Q: What does HSE06 give for Sn3Ag2 (space group No. 164)?
A: The volume is 24.6 A^3/atom.